| Formula | System | Functional | Remark | Result |
|---|---|---|---|---|
| Si(100)-(2×1):H with one H per dimer atom | reaction Si-H* + Si2Cl6 → Si-Cl* + SiH(SiCl3)Cl2, supercell area 1.18 nm², p$_{gas}$ = 10 Pa | transition-state theory on ωB97M-V//r2SCAN+rVV10 | r2SCAN+rVV10 missed its lab check on sticking probabilities | Arrhenius activation energy referenced to the adsorbed state at 250 °C 1.69 eV; log10 of the surface reaction rate constant relative to the adsorbed state, k in s⁻¹, T = 250 °C -3.6; log10 of the backward rate constant (s⁻¹) at 250 °C -2.4; base-10 logarithm of the reactive sticking coefficient, 250 °C -15.7 |
| a-HfO$_2$ with an OH site density of 6.7 sites/nm² | reaction O-H* + TiCl4 → O-TiCl3* + HCl, supercell area 1.19 nm², p$_{gas}$ = 10 Pa | transition-state theory on ωB97M-V//r2SCAN+rVV10 | r2SCAN+rVV10 missed its lab check on sticking probabilities; includes a surface proton's move; one patch of a glass that a learned potential made; the adsorbed molecule has a nearly broken bond | Arrhenius activation energy referenced to the adsorbed state at 250 °C 0.85 eV; log10 of the surface reaction rate constant relative to the adsorbed state, k in s⁻¹, T = 250 °C 4.6 |
| bare Ru(0001) | reaction AlMe3 → C3H8Al* + H* (by C-H scission; AlMe3 = trimethylaluminium) at a full inhibitor layer of bis(dimethylamino)dimethylsilane (bound by SiMe2(NMe2)2 → SiC6H17N2* + ½ H2; 1.9 per nm²), 1.57 nm² cell, gas at 10 Pa | transition-state theory on rev-vdW-DF2//r2SCAN+rVV10 | not checked against measurements; an unconfirmed saddle; other bonds change too; the inhibitors move aside, over an unknown barrier; with estimated vibrations | Arrhenius activation energy referenced to the adsorbed state at 250 °C 0.38 eV; log10 of the surface reaction rate constant relative to the adsorbed state, k in s⁻¹, T = 250 °C 9.4; log10 of the backward rate constant (s⁻¹) at 250 °C 6.4; base-10 logarithm of the reactive sticking coefficient, 250 °C -0.2 |
| clean W(110) | reaction HfCp2Me2 → Hf(C5H5)2Me* + Me* (HfCp2Me2 = bis(cyclopentadienyl)dimethylhafnium) at a full inhibitor layer of trimethoxy(propyl)silane (bound by Si(nPr)(OMe)3 → SiC5H13O2* + CH2O* + ½ H2; 2.0 per nm²), supercell area 1.48 nm², p$_{gas}$ = 10 Pa | transition-state theory on optB88-vdW//r2SCAN+rVV10 | not checked against measurements; an unconfirmed saddle; the inhibitors move aside, over an unknown barrier; with estimated vibrations | Arrhenius activation energy referenced to the adsorbed state at 250 °C 1.61 eV; log10 of the surface reaction rate constant relative to the adsorbed state, k in s⁻¹, T = 250 °C -5.5; log10 of the one-way (forward) rate per site in s⁻¹ at 250 °C, with no reverse reaction -10.4 |
| methylated amorphous SiO2 (a model of SiOCH), with 2.8 Si-CH3 and 1.4 OH per nm² | reaction ethanedithiol → C2H5S2* + H* (by S-H scission, opening one of the surface's Si-O bonds; ethanedithiol = 1,2-ethanedithiol), 1.45 nm² cell, gas at 10 Pa | transition-state theory on ωB97M-V//r2SCAN+rVV10 | r2SCAN+rVV10 missed its lab check on sticking probabilities; one patch of a glass that a learned potential made; the slab may have a lower form | Arrhenius activation energy referenced to the adsorbed state at 250 °C 1.55 eV; log10 of the surface reaction rate constant relative to the adsorbed state, k in s⁻¹, T = 250 °C -3.1; log10 of the backward rate constant (s⁻¹) at 250 °C 2.7; log10 of the one-way (forward) rate per site in s⁻¹ at 250 °C, with no reverse reaction -8.4 |
| a-Al$_2$O$_3$ with an OH site density of 7.2 sites/nm² | reaction O-H* + HfCl4 → O-HfCl3* + HCl at a full inhibitor layer of acetic acid (bound by AcOH + OH* → C2H3O2* + H2O; 5.4 per nm²), less one molecule per cell,, supercell area 1.11 nm², p$_{gas}$ = 10 Pa | transition-state theory on HSE06-D3(BJ)//r2SCAN+rVV10 | not checked against measurements; one patch of a glass that a learned potential made; the reference layer relaxed to a lower form; the slab has a lower form; with estimated vibrations | Arrhenius activation energy referenced to the adsorbed state at 250 °C 1.92 eV; log10 of the surface reaction rate constant relative to the adsorbed state, k in s⁻¹, T = 250 °C -5.4; base-10 logarithm of the reactive sticking coefficient, 250 °C -6.1 |
| amorphous Si$_3$N$_4$ with 4.3×10¹⁴ cm⁻² NH$_2$ and 4.3×10¹⁴ cm⁻² NH | reaction N-H* + Hf(OtBu)4 → N-Hf(OtBu)3* + tBuOH (Hf(OtBu)4 = tetrakis(tert-butoxo)hafnium) at a full inhibitor layer of acetic acid (bound by AcOH + NH2* → C2H3O2* + NH3; 4.3 per nm²), supercell area 1.16 nm², p$_{gas}$ = 10 Pa | transition-state theory on r2SCAN+rVV10 | not checked against measurements; crowded by its periodic images; from a constrained structure, not a true saddle; its edge-sharing tetrahedra may be unusually reactive; one patch of a glass that a learned potential made; the slab has a lower form; with estimated vibrations | Arrhenius activation energy referenced to the adsorbed state at 250 °C 2.41 eV; log10 of the prefactor of the reaction from the adsorbed state in s⁻¹ at 250 °C 10.0; log10 of the surface reaction rate constant relative to the adsorbed state, k in s⁻¹, T = 250 °C -13.2 |
| bare TiN(100) | reaction Mo(C6H6)2 → C12H11Mo* + H* (by C-H scission, on the surface's metal atoms) at a full inhibitor layer of bis(dimethylamino)dimethylsilane (bound by SiMe2(NMe2)2 → SiC4H12N* + C2H6N*; 1.1 per nm²), less one molecule per cell,, 1.78 nm² cell, gas at 10 Pa | transition-state theory on rev-vdW-DF2//r2SCAN+rVV10 | not checked against measurements; its electronic state is in doubt; with estimated vibrations | Arrhenius activation energy referenced to the adsorbed state at 250 °C 1.49 eV; log10 of the surface reaction rate constant relative to the adsorbed state, k in s⁻¹, T = 250 °C -1.6; log10 of the backward rate constant (s⁻¹) at 250 °C 4.4 |